Calculations on an isolated neutral Cu–I atom pair (lowest-lying state found, central collision (b = 0), energy in the centre-of-mass frame) with scalar-relativistic r²SCAN (remark: not checked against measurements) yield a distance of closest approach (at 1 eV) of 1.777 Å, a distance of closest approach (at 3 eV) of 1.703 Å, a distance of closest approach (at 10 eV) of 1.549 Å, a distance of closest approach (at 30 eV) of 1.345 Å, a distance of closest approach (at 100 eV) of 1.094 Å and a distance of closest approach (at 300 eV) of 0.874 Å.

With LAK on r²SCAN geometries, we obtain for a Ga atom (neighbours O at 1.79, 1.83 and 1.88 Å; nearest metal Zn at 2.91 Å; 1.81 Å from the defect) at an O vacancy (charge +1; the missing O was bonded to 1 In, 1 Ga and 1 Zn; nearest metals Ga at 1.8 Å, In at 2.1 Å, Zn at 2.7 Å, Zn at 3.0 Å and Ga at 3.4 Å) in InGaZnO4 in the amorphous phase (remark: not checked against measurements; a learned potential made the glass; the isotropic part lacks core polarization; this form is never the stable one in HSE06) an isotropic ⁶⁹Ga hyperfine coupling of 792 MHz, a principal ⁶⁹Ga hyperfine value (smallest in size) of 744 MHz, a principal ⁶⁹Ga hyperfine value (middle in size) of 749 MHz and a principal ⁶⁹Ga hyperfine value (largest in size) of 882 MHz.

Calculations on migration of the Ca interstitial in Ge (path: the lowest for long-range travel, charge +2) with HSE06 yield a migration barrier of 1.45 eV.

Calculations on dissociation of adsorbed HCN into CH* and N* on Si-terminated t-WSi2(112) (tetragonal) with harmonic transition-state theory on RPBE//rev-vdW-DF2 (remark: the surface itself rearranges) yield a log10 of the forward rate constant in s⁻¹ (200 °C) of 3.6, a log10 of the forward rate constant in s⁻¹ (300 °C) of 5.3, a log10 of the forward rate constant in s⁻¹ (400 °C) of 6.5, a log10 of the backward rate constant in s⁻¹ (300 °C, per site at unit coverages) of -3.5 and a log10 of the reaction probability per collision from the gas (300 °C) of -5.4.

Calculations on a substitutional Sb impurity at the Zr site in m-ZrO2 (charge -1, atom: O with 3 Zr at 2.12 to 2.20 Å and 1 Sb at 2.60 Å, 2.6 Å from the defect) with HSE06 ΔSCF on r²SCAN geometries (remark: such values missed their lab check) yield a core-level O 1s binding-energy shift (relative to the same site in the perfect crystal) of -0.71 eV and a core-level O 1s binding-energy shift (relative to the mean over O's sites in the perfect crystal) of -0.46 eV.

With B2GP-PLYP-D3(BJ)//ωB97X-D3(BJ), we obtain for the gas-phase dissociative electron attachment e⁻ + Ta(NEt)I3 → Ta(NEt)I2⁻ + I (remark: not checked against measurements; a ground state's spin is unsure) a thermochemical threshold energy at 0 K of 2.38 eV.

With PBEsol, we obtain for wurtzite GaN with Mg on 25% of the cation sites and Si on 25% of the cation sites (stress-free, one quasi-random Ga24Mg12Si12N48 cell) (remark: not checked against measurements) a longitudinal sound speed along c at open circuit of 8.54 km/s.

With HSE06 ΔSCF on r²SCAN+rVV10 geometries, we obtain for a C atom (bonded to 3 H and Al, and to Al of the surface) of intact adsorbed AlMe2Cl on bare AlN(10-10) surface (at a coverage of 1.08/nm²) (remark: not checked against measurements; at best metastable, as a reacted form is lower) a core-level C 1s binding-energy shift (relative to C bonded to 3 H and Al in gaseous AlMe2Cl) of -0.64 eV.

Calculations on the aqueous cleavage of the Si-N bond of Si(NH2)2F-NHSiH3 (a cluster model of silicon nitride) by HF2⁻ (4 further explicit waters, etchant at 1 mol/L, an alternative to the lowest path found, associative path) with ωB97M-V/C-PCM//B3LYP-D4 (remark: this method missed its lab check; ωB97M-V's Si-N barriers are far below those from measured etch rates) yield a Gibbs energy barrier at 25 °C (largest rise from the reactants or any minimum reached first) of 49.5 kJ/mol.

Calculations on an isolated neutral He–S atom pair (ΔE = E_pair − ΣE_atom, lowest electronic state identified) with scalar-relativistic MP2 (remark: not checked against measurements) yield an interaction energy (0.05 Å apart) of 6613.5 eV, an interaction energy (0.07 Å apart) of 4238.6 eV, an interaction energy (0.1 Å apart) of 2536.0 eV, an interaction energy (0.125 Å apart) of 1787.3 eV, an interaction energy (0.15 Å apart) of 1320.6 eV and an interaction energy (0.2 Å apart) of 800.0 eV.

Calculations on one Ge atom filling a single Al vacancy 2.1 Å beneath the Al/Ru-terminated (110) facet of RuAl with BEEF-vdW on rescaled rev-vdW-DF2 geometries (remark: the same calculation in rev-vdW-DF2 missed its lab check on pure metals) yield a substitution energy (Ge taken from solid Ge, Al returned to solid Al) of 0.62 eV and a segregation energy (from the like site 4.2 Å deep, negative if this site is favored) of 0.04 eV.

With HSE06 ΔSCF on r²SCAN+rVV10 geometries, we obtain for a surface O atom (bonded to Si, and to Hf of the adsorbate; 0.4 Å below the adsorbate-free surface's top heavy atom) beside the adsorbed product of the step O-HfCl3* + MeNH2 → O-HfCl2(NHMe)* + HCl (earlier: HfCl4 binds at O-H and loses Cl as HCl) on α-cristobalite SiO2(101) with 4.9 single silanols per nm² (coverage 0.61 per nm²) (remark: its lab check passed, but had no case like this; the product may have lower forms) a core-level O 1s binding energy (from the vacuum level of the adsorbate-free surface, calibrated to one measured line) of 537.08 eV and a core-level O 1s binding-energy shift (relative to the substrate's own line) of -0.87 eV.